| formula | space group | system | functional | surface energy per unit area [J m-2] |
|---|---|---|---|---|
| S4N2 | P42nm | (100) surface | r2SCAN | 0.05 |
| Sb3SiSe6 | R3 | (11-23) surface | r²SCAN+rVV10 | 0.18 |
| Ag2LaSb2 | P4/nmm | (1 0 0) surface plane | r²SCAN+rVV10 | 0.62 |
| Zr4Ga2S | Pbam | (101) surface | r2SCAN | 1.10 |
| Nb2LiO5 | Cc | (0 1 0) surface plane | r2SCAN | 0.97 |
| GaNi3Ta2 | P63/mmc | (10-11) surface plane | r2SCAN | 2.59 |
| RhLaGe2 | Cmcm | (1 3 1) surface plane | r2SCAN | 1.06 |
| InHg2CuS4 | Pmn21 | (1 1 0) surface plane | r2SCAN | 0.23 |
| CdCa3O4 | Imm2 | (0 1 0) surface plane | r2SCAN | 0.69 |
| InCu4Lu | P63mc | (21-30) surface plane | r2SCAN | 1.62 |
| YbMg2Bi2 | P-3m1 | (20-21) surface | r2SCAN | 0.62 |
| GaCdSbTe | Pca21 | (0 1 0) surface plane | r²SCAN+rVV10 | 0.34 |
| antimony trisulfide (Sb2S3) | Pnma | (3 0 1) surface plane | r²SCAN+rVV10 | 0.28 |
| orthorhombic tellurium hexafluoride | - | (1 0 1) surface plane | r²SCAN+rVV10 | 0.12 |
| Sn2MnO6 | Pbcn | (1 1 0) surface plane | r²SCAN+U | 1.63 |
| SnHgK2Te4 | I-42m | (1 1 0) surface plane | r2SCAN | 0.20 |
| Pd5Ni4 | Immm | (0 0 1) surface plane | r²SCAN+rVV10 | 2.16 |
| Tm2CdPb3 | Cmmm | (111) surface | r2SCAN | 0.77 |
| Ni2Co3Y | P6/mmm | (11-21) surface plane | r2SCAN | 2.02 |
| PbHgNa2 | Cmcm | (1 0 1) surface plane | r²SCAN+rVV10 | 0.51 |
| BaTeS3 | Pnma | (111) surface | r²SCAN+rVV10 | 0.41 |
| Ta8Fe | I4/mmm | (100) surface | r2SCAN | 2.80 |
| Al5Cu3Sc2 | Cmc21 | (0 1 0) surface plane | r2SCAN | 1.51 |
| InMg2CuSe4 | Cm | (1 1 0) surface plane | r²SCAN+rVV10 | 0.60 |